BiFe$_{3}$O$_{6}$ (space group No. 7)
functional: r2SCAN+U+rVV10
magnetic moment per atom: 0.0 μ_B/atom